Calculated properties

* monoclinic PbSc3Te6 (#12): phonons alone in PBEsol, at 300 K electronic mean free path ℓ at T = 300 K 11.5 nm
* hexagonal DyMgGa (#189): phonons alone in r2SCAN, at 300 K electronic mean free path ℓ at T = 300 K 22.4 nm
* Cr2AlB2 MAB phase: phonons alone in PBEsol, at 300 K electronic mean free path ℓ at T = 300 K 14.4 nm
* monoclinic PmMgIr (#11): phonons alone in r2SCAN, at 300 K electronic mean free path ℓ at T = 300 K 9.3 nm